Calculated properties

Q: What does rev-vdW-DF2//r²SCAN+rVV10 give for tricarbonyl(2,3-dimethylbutadiene)ruthenium adsorbed on a full inhibitor layer of acetic acid (bound by AcOH + OH* → C2H3O2* + H2O; 3.4 per nm²) on amorphous SiO2 with 4.1 OH per nm² (1.45 nm² cell) (remark: not checked against measurements; one patch of a glass that a learned potential made; the slab has a lower form)?
A: The molecular adsorption energy (negative if bound) is -0.64 eV.

Task: estimate the r²SCAN+rVV10 result for the etch step *RhCl2 + *Cl → RhCl3(g) (the Rh is an adatom, and takes Cl from the terrace) on Rh(111) with 6.0 Cl per nm² on its terrace (0.99 nm² cell) (remark: not checked against measurements; another form of the site takes a further ligand with no barrier; r2SCAN+rVV10's magnetism here may be an artefact; the open-shell product is less sure).
Answer: reaction energy (to the separated products) 3.78 eV

Q: What does r²SCAN+rVV10 give for the reaction GaCH3(g) → GaCH3* (adsorption of a growth species) on clean Si(001)-2×1, with its top layer of As (2.36 nm² cell) (remark: a bond of the slab itself opens)?
A: The change in the cell's outward dipole (with the molecule adsorbed, from the slab before adsorption) is 0.23 e Å.

Task: estimate the DFT-HSE06 result for interstitial C next to interstitial H in diamond cubic Si (Fd-3m) (charge 0, spin 1/2, about C1 symmetry, nucleus: Si with 1 C at 1.84 Å and 2 Si at 2.28 Å, with the most spin).
Answer: net spin on the atom (in its Voronoi cell) 0.429 electrons, net s spin on the atom (in its PAW sphere) 0.021 electrons, net p spin on the atom (in its PAW sphere) 0.146 electrons and net d spin on the atom (in its PAW sphere) 0.001 electrons

Task: estimate the CCSD(T)//ωB97X-D3(BJ) result for the gas-phase dissociation SnH(NMe2) → Sn(NMe2) + H (remark: not checked against measurements).
Answer: bond dissociation energy at 0 K 2.72 eV

Q: What does r²SCAN-D4//ωB97X-D3(BJ) give for the gas-phase dissociative ionization e⁻ + InMeEt → InMe + C2H5⁺ + 2 e⁻ (remark: not checked against measurements)?
A: The thermochemical threshold energy at 0 K is 9.13 eV.

Task: estimate the B2GP-PLYP-D3(BJ)//ωB97X-D3(BJ) result for the gas-phase dissociation Ru(EtCp)Me(CO) → Ru(EtCp)(CO) + CH3 (remark: not checked against measurements).
Answer: bond dissociation energy at 0 K 2.61 eV

Task: estimate the HSE06 ΔSCF on r²SCAN+rVV10 geometries result for an N atom (in C8H25HfN4; bonded to 2 C and Hf; accepting an H bond from O; one of 2 alike) of reacted Hf(NMe2)4 (turned into C8H25HfN4 (with H from the slab, on O)) on OH-terminated 4H-SiC(0001) (one OH per surface Si atom) (at a coverage of 1.02/nm²) (remark: not checked against measurements; an idealized termination; other products may be lower).
Answer: core-level N 1s binding-energy shift (relative to N bonded to 2 C and Hf in gaseous Hf(NMe2)4) -0.16 eV

Task: estimate the PBE0-D3(BJ)//ωB97X-D3(BJ) result for the gas-phase oxidative addition Rh(C2H4)Cp + H2 → RhH2(C2H4)Cp (remark: the same calculation in ωB97M-V missed its lab check on transition metals' reaction enthalpies).
Answer: reaction enthalpy at 298 K -115.9 kJ/mol

Task: estimate the ωB97M-V//PBE0-D3(BJ) result for the gas-phase reaction [B(SiH3)3]2 → 2 B(SiH3)3 (remark: not checked against measurements).
Answer: dissociation enthalpy at 298 K 224.9 kJ/mol, Gibbs energy of reaction at 298 K and 1 bar 153 kJ/mol, Gibbs energy of reaction at 500 K and 1 bar 106 kJ/mol and Gibbs energy of reaction at 700 K and 1 bar 60 kJ/mol

Q: What does DFT-r2SCAN give for F on O's site next to interstitial N in monoclinic HfO2 (P21/c) (charge 0, on the O site with 3 Hf at 2.04 to 2.14 Å) (remark: such values missed their lab check)?
A: The initial-state O 1s binding-energy shift from the perfect crystal (one atom 0.7 Å from the defect's centre) is 1.11 eV, the initial-state O 1s binding-energy shift from the perfect crystal (one atom 2.4 Å from the defect's centre) is -0.02 eV, the initial-state O 1s binding-energy shift from the perfect crystal (one atom 2.7 Å from the defect's centre) is -0.26 eV, the initial-state O 1s binding-energy shift from the perfect crystal (one atom 3.0 Å from the defect's centre) is 0.15 eV, the initial-state O 1s binding-energy shift from the perfect crystal (one atom 3.1 Å from the defect's centre) is 0.08 eV and the initial-state O 1s binding-energy shift from the perfect crystal (one atom 3.2 Å from the defect's centre) is -0.09 eV.

Task: estimate the r²SCAN with spin–orbit coupling + Boltzmann transport with a constant relaxation time result for ZrCuGa (P6_3/mmc) (r2SCAN-optimized geometry) (remark: the same calculation in r2SCAN missed its lab check on Hall coefficients for a constant mean free path; the lattice has imaginary phonons at 295 K in one or more functionals).
Answer: ordinary weak-field Hall coefficient at 295 K (negative if electron-like) (field along a) 0.269 ×10⁻¹⁰ m³/C, ordinary weak-field Hall coefficient at 295 K (negative if electron-like) (field along c) 5.86 ×10⁻¹⁰ m³/C and ordinary weak-field Hall coefficient at 295 K (negative if electron-like) (averaged over directions) 2.13 ×10⁻¹⁰ m³/C

Q: What does LAK on r²SCAN geometries give for an In atom (bonded to 6 O; 3.76 Å from the defect) at interstitial H (charge -1; as a hydroxyl; nearest metals Zn at 2.1 Å, In at 2.5 Å, In at 2.5 Å, In at 2.6 Å and In at 3.2 Å) in amorphous In-Zn oxide (In:Zn = 5:1) (remark: such values missed their lab check, which had only other elements; a learned potential made the glass; it may ionize in a larger cell; metals trap two of the electrons, and in HSE06 such forms are almost never as stable as charge +1)?
A: The quadrupole coupling C_Q of ¹¹⁵In is -188 MHz.

Q: What does DFT (LDA) give for polar orthorhombic (Pca21) ZrO2 with Y on 3.12% of the cation sites and Nb on 3.12% of the cation sites (stress-free, one quasi-random Zr30YNbO64 cell, single domain, axis 1 the long one and 3 along the polarization as counted from fluorite) (remark: not checked against measurements)?
A: The piezoelectric constant e33 is -1.80 C/m², the piezoelectric constant e31 is -1.30 C/m², the piezoelectric constant e32 is -1.73 C/m², the piezoelectric constant e15 is -0.19 C/m² and the piezoelectric constant e24 is 0.80 C/m².

Q: What does HSE06+rVV10 on r²SCAN+rVV10 geometries give for one silver atom on free-standing monolayer 1H-MoSe2 with oxygen in place of one selenium of the upper face (remark: not checked against measurements)?
A: The barrier to pass through the sheet from where it lands (from above) is 3.57 eV and the barrier to pass through the sheet from where it lands (from below) is 3.48 eV.

Task: estimate the r²SCAN+rVV10 result for bis(ethylcyclopentadienyl)ruthenium adsorbed on a full inhibitor layer of ethanol (bound by EtOH → C2H5O* + ½ H2; 5.4 per nm²) on clean Co(0001) surface (slab cell with a surface area of 1.47 nm²).
Answer: shortest distance from the molecule's H to an inhibitor's H 2.14 Å, height of the precursor's Ru above the undisturbed layer's top heavy atom 4.2 Å and net Bader charge of the adsorbed molecule 0.00 e

Q: What does rev-vdW-DF2 give for Cl2 on bare θ-TaN(0001) with an Ta outermost layer (coverage 1.12 per nm², reacted: split into 2 × Cl (on Ta), 1 Cl-Cl bond opened) (remark: the same calculation in r2SCAN+rVV10 missed its lab check; the surface is metastable, as it has a lower form)?
A: The reactive adsorption energy from the gas (negative if exothermic) is -7.16 eV.

Q: What does DFT-r2SCAN give for S at the Σ5 (310)[001] symmetric tilt grain boundary in fcc Ir (one solute atom per 0.94 nm²) (remark: only its sign was checked against measurements)?
A: The Rice-Wang change in the work of separation per solute atom (negative if embrittling) (solute at its most stable site on either fracture surface) is -3.56 eV and the change in the work of separation per area (solute at its most stable site on either fracture surface) is -0.61 J/m².

Task: estimate the DFT-r2SCAN result for Li migration by the vacancy mechanism in Al3Sc (Pm-3m) (on Al's site, paired with a vacancy of Al, rich limits set by the pure elements or spontaneous vacancies, ignoring other compounds) (remark: this method missed its lab check; diffusion in real samples may be far faster).
Answer: activation energy of diffusion with equilibrium vacancies (Al-rich) 2.69 eV and activation energy of diffusion with equilibrium vacancies (Sc-rich) 2.04 eV

Q: What does DFT-r2SCAN give for a free-standing (111) slab, 1.23 nm thick, of CoSi2 (Fm-3m) (12 atomic planes, both surfaces ending in Si 0.77 Å above the adjacent Co plane as cut, current in the [10-1] direction at 300 K, from atomic-sphere projections)?
A: The share of the ballistic conductance (layer 1 from the top, Si) is 4.1 %, the share of the ballistic conductance (layer 2 from the top, Co) is 21.2 %, the share of the ballistic conductance (layer 3 from the top, Si) is 2.9 %, the share of the ballistic conductance (layer 4 from the top, Si) is 2.2 %, the share of the ballistic conductance (layer 5 from the top, Co) is 17.3 % and the share of the ballistic conductance (layer 6 from the top, Si) is 2.4 %.

Task: estimate the r²SCAN+rVV10 result for the perovskite modification of SrSnO3 ((111) epilayer with -2% biaxial strain, sp. gr. P21/c) (remark: not checked against measurements).
Answer: share of O in the valence band edge 0.94, share of O in the conduction band edge 0.48, share of Sn in the conduction band edge 0.47 and share of Sr in the conduction band edge 0.05

Q: What does CCSD(T)//ωB97X-D3(BJ) give for the gas-phase dissociative ionization e⁻ + PH2(NHMe) → PH2⁺ + NHMe + 2 e⁻ (remark: not checked against measurements)?
A: The thermochemical threshold energy at 0 K is 12.82 eV.

Task: estimate the HSE06 on r²SCAN geometries result for an O atom (bonded to 1 In, 1 Ga and 2 Zn; 3.68 Å from the defect) at interstitial H (charge -1; as a hydroxyl; nearest metals Ga at 2.4 Å, In at 2.5 Å, Zn at 2.6 Å, In at 2.7 Å and Zn at 2.7 Å) in amorphous InGaZnO4 (cooled at 270 K/ps) (remark: such values missed their lab check; a learned potential made the glass; it may ionize in a larger cell; metals trap two of the electrons, and in HSE06 such forms are almost never as stable as charge +1; includes a lasting rearrangement of the glass).
Answer: quadrupole coupling C_Q of ¹⁷O 2.17 MHz

Task: estimate the transition-state theory on optB88-vdW//r²SCAN+rVV10 result for the reaction Hf(NMe2)4 → C8H23HfN4* + H* (by C-H scission; Hf(NMe2)4 = tetrakis(dimethylamido)hafnium) at a full inhibitor layer of pivalic acid (bound by tBuCOOH → C5H9O2* + ½ H2; 3.8 per nm²) on clean Ru(0001) surface (1.57 nm² surface unit cell, gas-phase pressure of 10 Pa) (remark: not checked against measurements; assumes that the H is carried off; with estimated vibrations).
Answer: log10 of the net rate per site in s⁻¹, ignoring competing reactions (150 °C) -14.0, log10 of the net rate per site in s⁻¹, ignoring competing reactions (250 °C) -12.6 and log10 of the net rate per site in s⁻¹, ignoring competing reactions (350 °C) -11.6